Computed values

We ran rev-vdW-DF2 on the formation of Al(CH$_3$)$_2$* and Cl* from Al(CH$_3$)$_2$Cl* on the Al/Co-terminated CoAl(110) slab with Al preadsorbed at an areal density of 14.3 nm⁻² (cell cross-section 0.91 nm^2) (remark: this method puts whole depositions too far uphill; it may split as it lands; an adsorbed state may be short-lived) and found that its ΔE of reaction with adsorbates at infinite separation is 0.18 eV.

When the conversion of adsorbed PtF$_6$ and adsorbed zinc into adsorbed PtF$_5$ and adsorbed ZnF on Pt(111) is calculated with RPBE//rev-vdW-DF2 (remark: this method puts whole depositions too far uphill), the ΔE of reaction with adsorbates at infinite separation is -1.40 eV.

We ran optB88-vdW//rev-vdW-DF2 on Cp(ads) → cyclo[CCHCHCHCH](ads) + H(ads) on the Ir(100) surface (remark: not checked against measurements) and found that its ΔE of reaction with adsorbates at infinite separation is 0.60 eV.

We ran r²SCAN+rVV10//rev-vdW-DF2 on SiH$_3$CH$_3$* → SiH$_2$CH$_3$* + H* on the Si-terminated CoSi$_2$(111) surface with 1.3 iPr-amd/nm² preadsorbed (1.49 nm² cell, iPr-amd: N,N'-diisopropylacetamidinate) (remark: not checked against measurements) and found that its ΔE of reaction with adsorbates at infinite separation is -1.16 eV.

When dissociation of adsorbed SiH$_3$CH$_3$ into adsorbed CH$_3$ and SiH$_3$ on the Si-terminated (112) surface of tetragonal MoSi$_2$ carrying 19.4 Mo atoms per nm² (cell cross-section 1.24 nm^2) is calculated with optB88-vdW//rev-vdW-DF2 (remark: not checked against measurements; an adsorbed state may be short-lived; it may split as it lands; the surface itself rearranges; the layer rearranges into a lower form than its reference), the ΔE of reaction with adsorbates at infinite separation is -0.97 eV.

When the reaction PH2* + H* → PH* + H2(g) (elimination from an adsorbed fragment; the group's H leaves with the other site's H) at the two atoms of one dimer (Ge-PH2 and Ge-H) on otherwise H-covered Ge(001)-2×1 (2.56 nm² cell) is calculated with rev-vdW-DF2//r²SCAN+rVV10 (remark: not checked against measurements), the best-site reaction energy, products separated is 0.94 eV.

When the reaction Rh(MeCp)(chd)* → Rh(cyclo[C(CH2)CHCHCHCH])(chd)* + H* on Rh(100) (chd: 1,3-cyclohexadiene) is calculated with optB88-vdW//rev-vdW-DF2 (remark: this method puts whole depositions too far uphill; an adsorbed state has a lower form, perhaps behind a barrier; an adsorbate's ring lies on the surface, and has nearly left its metal), the ΔE of reaction with adsorbates at infinite separation is -3.04 eV.

When the reaction AlCl2* + CuCl* → AlCl3* + Cu* on Al/Cu-terminated θ-CuAl2(101) is calculated with optB88-vdW//rev-vdW-DF2 (remark: this method puts whole depositions too far uphill), the ΔE of reaction with adsorbates at infinite separation is -0.23 eV.